Computed values

- InSiS₃ (P3̄1m), Sb_{Si} center, site fraction 1/6: r²SCAN+D3(BJ) lattice parameter a 6.290 Å, c 6.492 Å, average distance from the dopant site to its 4 nearest neighbors 2.495 Å, ΔV_atom/V_atom 2.421 %
- Sr₃ScRhO₆ (R3̄c), Ag_{Sr} center, site fraction 1/12: r²SCAN lattice parameter a 9.683 Å, c 11.00 Å, average distance from the dopant site to its 8 nearest neighbors 2.686 Å, ΔV_atom/V_atom -0.153 %
- Ti₅TaC₅ (P1̄): r²SCAN lattice parameter a 4.350 Å, b lattice parameter 5.331 Å, c 6.158 Å
- Ra2MgSb2 (Ibam), Ba substituting for Ra, 1 in 12: r²SCAN lattice parameter a 7.615 Å, b lattice parameter 14.71 Å, c 7.205 Å, average distance from the dopant site to its 8 nearest neighbors 3.688 Å, ΔV_atom/V_atom -0.517 %
- Cs₂RbAsF₆ (Fm3̄m): r²SCAN lattice parameter a 9.431 Å
- TaNb2N3 (P-3m1), C substituting for N (site 4 of 4), 1 in 24: r²SCAN lattice parameter a 2.968 Å, c 16.75 Å, average distance from the dopant site to its 6 nearest neighbors 2.197 Å, ΔV_atom/V_atom 0.139 %
- hcp Co (P63/mmc), Ir substituting for Co, 1 in 36: r²SCAN lattice parameter a 2.479 Å, c 4.032 Å, average distance from the dopant site to its 12 nearest neighbors 2.520 Å, ΔV_atom/V_atom 1.433 %
- In₄Al₃P₆Sb (P1), Se_{P} center (site 1 of 6), site fraction 1/12: r²SCAN lattice parameter a 4.153 Å, b lattice parameter 7.075 Å, c 12.42 Å, average distance from the dopant site to its 4 nearest neighbors 2.627 Å, ΔV_atom/V_atom 1.558 %